First-principles data

According to DFT (r2SCAN), SnSi9(301) [I-4] (remark: may be polar) has a surface energy σ of 1.46 J m-2.